Co₅Fe₃ (space group No. 139) by HSE06 hybrid DFT (remark: doubtful: it includes the strain energy of another functional's geometry) -> energy of mixing from Fe and Co in the Fm-3m structure -744.4 meV/atom